When Pca2₁ Hf0.5Zr0.5O2 with 12.5% Ti on the cation sites (stress-free, one quasi-random Hf14Zr14Ti4O64 cell, lowest unconstrained path found for polarization reversal in 32 formula units) is calculated with DFT-LDA (remark: not checked against measurements; may be too low; the saddle is unconfirmed), the activation barrier for ferroelectric switching is 38.3 meV per formula unit.
We ran DFT-LDA on HfO2 (polar orthorhombic, No. 29) doped with Nb on 6.25% of cation sites and N on 3.12% of anion sites (stress-free, one quasi-random Hf30Nb2O62N2 cell, lowest unconstrained path found for polarization reversal in 32 formula units) (remark: not checked against measurements) and found that its activation barrier for ferroelectric switching is 59.4 meV per formula unit.
We ran r²SCAN on ferroelectric orthorhombic (Pca2_1) Hf0.25Zr0.75O2 with 4.69% uncompensated oxygen vacancies (per O site) (stress-free, one quasi-random Zr24Hf8O61 cell, uniform polarization reversal through the tetragonal structure) (remark: not checked against measurements) and found that its activation barrier for ferroelectric switching is 49.7 meV per formula unit, its reaction energy of polarization switching, E_final − E_initial, without dopant rearrangement is 0.6 meV per formula unit and its switched charge density along c divided by two (P_s) is 54.5 μC/cm2.
When HfO2 (polar orthorhombic, No. 29) doped with Sc on 3.12% of cation sites and F on 1.56% of anion sites (stress-free, one quasi-random Hf31ScO63F cell, uniform polarization reversal through the tetragonal structure) is calculated with r²SCAN (remark: not checked against measurements), the activation barrier for ferroelectric switching is 91.3 meV per formula unit, the reaction energy of polarization switching, E_final − E_initial, without dopant rearrangement is 3.5 meV per formula unit and the switched charge density along c divided by two (P_s) is 50.9 μC/cm2.
We ran HSE06 on r2SCAN+rVV10 geometries on the polar Pca2₁ phase of Hf0.5Zr0.5O2 with 6.25 cat.% Sb and compensating vacancies on 1.56% of O sites (stress-free, one quasi-random Hf15Zr15Sb2O63 cell, lowest unconstrained path found for polarization reversal in 32 formula units) (remark: not checked against measurements) and found that its activation barrier for ferroelectric switching is 42.7 meV per formula unit.
We ran DFT-LDA on zinc- and hafnium-codoped wurtzite AlN, with 4.17% and 4.17% of cation sites occupied, respectively (stress-free, one quasi-random Al44Zn2Hf2N48 cell, lowest unconstrained path found for polarization reversal in 48 formula units) (remark: not checked against measurements) and found that its activation barrier for ferroelectric switching is 86.3 meV per formula unit.
When wurtzite AlN containing 16.7 at.% boron relative to total cations ((0001) film at -1% biaxial strain, one quasi-random Al40B8N48 cell, uniform polarization reversal through the layered hexagonal structure) is calculated with GGA-PBEsol (remark: not checked against measurements), the activation barrier for ferroelectric switching is 392.5 meV per formula unit and the reaction energy of polarization switching, E_final − E_initial, without dopant rearrangement is 1.1 meV per formula unit.
When the polar Pca2₁ phase of ZrO2 with 6.25 cat.% Sc and compensating vacancies on 1.56% of O sites ((111) film at -1% biaxial strain, one quasi-random Zr30Sc2O63 cell, lowest unconstrained path found for polarization reversal in 32 formula units) is calculated with r²SCAN (remark: not checked against measurements; its saddle is one of uniform reversal), the activation barrier for ferroelectric switching is 25.3 meV per formula unit.
We ran r²SCAN on magnesium- and niobium-codoped wurtzite GaN, with 4.17% and 2.08% of cation sites occupied, respectively (stress-free, one quasi-random Ga45Mg2NbN48 cell, uniform polarization reversal through the layered hexagonal structure) (remark: not checked against measurements) and found that its activation barrier for ferroelectric switching is 437.3 meV per formula unit, its reaction energy of polarization switching, E_final − E_initial, without dopant rearrangement is 0.4 meV per formula unit and its switched charge density along c divided by two (P_s) is 131.9 μC/cm2.
We ran r2SCAN+rVV10 on wurtzite GaN with La on 8.33% of the cation sites ((0001) film at +2% biaxial strain, one quasi-random Ga44La4N48 cell, uniform polarization reversal through the layered hexagonal structure) (remark: not checked against measurements) and found that its activation barrier for ferroelectric switching is 431.5 meV per formula unit, its reaction energy of polarization switching, E_final − E_initial, without dopant rearrangement is 1.3 meV per formula unit and its switched charge density along c divided by two (P_s) is 118.7 μC/cm2.
When calcium- and silicon-codoped wurtzite GaN, with 8.33% and 8.33% of cation sites occupied, respectively (stress-free, one quasi-random Ga40Ca4Si4N48 cell, uniform polarization reversal through the layered hexagonal structure) is calculated with GGA-PBEsol (remark: not checked against measurements), the activation barrier for ferroelectric switching is 397.4 meV per formula unit, the reaction energy of polarization switching, E_final − E_initial, without dopant rearrangement is 0.7 meV per formula unit and the switched charge density along c divided by two (P_s) is 132.1 μC/cm2.
When wurtzite AlN with 16.7% Y on the cation sublattice, the Y atoms filling neighboring basal planes in turn (stress-free, Al40Y8N48 cell, lowest unconstrained path found for polarization reversal in 48 formula units) is calculated with HSE06 on r2SCAN+rVV10 geometries (remark: not checked against measurements), the activation barrier for ferroelectric switching is 49.9 meV per formula unit.